First-principles data

| formula | symmetry | method | formation energy from the elements [eV/atom] | experiment |
|---|---|---|---|---|
| silver orthoarsenate | P$\bar{4}$3n | DFT (LDA) | -0.79 | formation enthalpy = -634 kJ/mol (cubic, 298 K) |
| intermetallic BaCaZn$_2$Ag$_2$ | P$\bar{3}$m1 | DFT (r2SCAN) | -0.27 | - |